DFT results

[PET-OMat-S (machine-learned potential)] CuNiSe2 (P3m1), -1% biaxial strain in the (0001) plane: atomic volume = 18.6 Å3/atom
[DFT (PBE)] In2Ga2SeTe3 (Fmm2), +1.2% biaxial strain in the (001) plane: unit-cell edge length a = 6.794 angstrom, lattice parameter b = 12.11 angstrom, mass per unit volume = 5.599 g/cc, mean nearest-neighbor separation = 2.784 angstrom, d_min(Ga–first shell) = 2.469 angstrom, longest center-to-vertex distance in the Ga coordination polyhedron = 2.690 angstrom
[PET-OMat-S (machine-learned potential)] Na2Cd2CTe (Pmm2): enthalpy of formation = 0.21 eV/atom
[optB86b-vdW] Mo2SSe3, sheet, +1.6% biaxial strain in its plane: calculated bandgap = 1.23 eV
[DFT (PBE)] LaPt2Si2 (P4/nmm): density of states within about 0.2 eV of the Fermi energy = 0.523 states/eV per atom
[DFT (PBEsol)] TiW3 (C2/m): density of states within about 0.2 eV of the Fermi energy = 0.681 states/eV per atom
[PET-OMAD-S (machine-learned potential)] fluorite CdF2 (Fm-3m): longitudinal wave velocity of the polycrystalline aggregate = 4.748 km s⁻¹, polycrystalline transverse sound velocity = 2.111 km s⁻¹, ΘD (elastic) = 301.2 K; vs expt.: longitudinal speed of sound 4.838 km/s (fluorite, 295 K, Hill average of single-crystal constants, ultrasonic pulse), transverse speed of sound 2.274 km/s (fluorite, 295 K, Hill average of single-crystal constants, ultrasonic pulse), Debye temperature 337 K (fluorite, from elastic constants)
[LAK] Bi2TiAlO6 (P4/mmm) (remark: doubtful: it includes the strain energy of another functional's geometry): enthalpy of formation = -2.16 eV/atom
[rev-vdW-DF2] B2O3 (R-3c), +2% (0001) biaxial strain: calculated bandgap = 4.37 eV; vs expt.: unstrained B2O3 (amorphous): optical gap 7.2 eV (UV absorption edge)
[r2SCAN meta-GGA] Al2InGa3As6 (P31m): lowest zone-center optical phonon frequency (negative if imaginary) = 59.24 1/cm
[PET-MAD-S 1.6 (machine-learned potential)] InAlP2 (P-4m2): lowest zone-center optical phonon frequency (negative if imaginary) = 103.9 1/cm
[MACE-MPA-0 (machine-learned potential)] ZnSiO3 (Imm2), initially of Imm2 symmetry (remark: without LO-TO splitting): ω_max(Γ) = 836 1/cm